{"compound": "Rh6/MoS2 monolayer, freestanding, with 1 in 16 top S atoms vacant", "system": "not reacted with the substrate", "method": "r2SCAN+rVV10", "remark": "this method missed its lab check; rests on an intact structure that is metastable against reacting with the surface; the program warned about an electronic state", "energy of the heaped or upright form less the flat-lying form [eV]": -0.78}